First-principles data

With r²SCAN, we obtain for CeY2Cu2Al7 (#166) a calculated band gap Eg of 0.00 eV.
Calculations on Sr4Ca3MnO8 (#166) with HSE yield a calculated band gap Eg of 4.06 eV.
With HSE, we obtain for KCdFe2Br8 (#12) a calculated band gap Eg of 0.68 eV.
Calculations on Tl6PuO12 (R-3) with HSE yield a calculated band gap Eg of 0.00 eV.